First-principles data

r2SCAN+D3(BJ) gives C10H12N2 in Cc (at 1 GPa) (remark: without LO-TO splitting) a highest phonon wavenumber at q = 0 (without LO–TO splitting) of 3196 1/cm. DFT (r2SCAN) gives tetragonal AgGe2Zr in P4/nmm an elastic stiffness constant C33 of 159.7 GPa, an elastic stiffness constant C44 of 68.52 GPa, an isotropic Poisson ratio (VRH) of 0.263, a longitudinal sound velocity vl (polycrystalline) of 5.058 km s⁻¹, a speed of sound (shear waves, polycrystal) of 2.867 km s⁻¹ and a Debye temperature from elastic constants of 361.8 K.